DFT results

At the DFT-r2SCAN level, triclinic CdAl₂SeS₃ in P1, #1 shows a vibrational contribution to the free energy at 298 K of 0.0 meV atom⁻¹.

At the r2SCAN+rVV10 with HSE06 band edges level, orthorhombic SrSnO₃ (010) on a tetragonal PbClF (001) substrate (remark: this method missed its lab check) shows a conduction band offset (SrSnO₃ relative to PbClF) of -1.70 eV.

According to r2SCAN with HSE06 band edges, the N_O defect in ordered Hf₀.₅Zr₀.₅O₂ in P4̄m2, #115 (site 2g at 0 0.5 0.7, in the growth that favours it most) (remark: further charges may be stable) has a formation energy at the VBM for charge state +1 of -0.29 eV.

At the r2SCAN+rVV10 level, triclinic RbAgAuBr₆ in P1, #1 shows an EFG tensor eigenvalue V_zz for Au of -2.90 ×10²¹ V/m², an EFG asymmetry parameter η at the Au site of 0.60, an Au quadrupolar coupling constant C_Q (absolute value) of 38.3 MHz and a highest ν_NQR(Au) of 20.3 MHz.

According to DFT-r2SCAN, orthorhombic CaLaO(BO₃) in Pnma, #62 (at 300 K) has an a-axis lattice thermal conductivity of a single 100 nm grain of 1.1 W/(m·K), a κ_L ∥ b (within one 100 nm grain) of 2.3 W/(m·K) and a κ_L along c in a single 100 nm grain of 1.2 W/(m·K).

At the r2SCAN with HSE06 band edges level, Sr on Nd's site in Sr2NdTaO6 in P21/c (in the growth that favours it most) shows a formation energy with the Fermi level at midgap of -0.49 eV.

According to r2SCAN with HSE06 band edges, the Sb_Ge defect in monoclinic Sr₂Ge₃O₈ in C2/m, #12 (site 4h at 0 0.26 0.5, in the growth that favours it most) has a formation energy with the Fermi level at midgap of -0.37 eV.

At the r2SCAN+rVV10 with HSE06 band edges level, cubic Ge (110) on a tetragonal Ga₂AsP (112) [zincblende (110)] substrate, lattice match 2 (remark: not checked against measurements) shows a conduction band offset (Ge relative to Ga₂AsP) of -0.29 eV.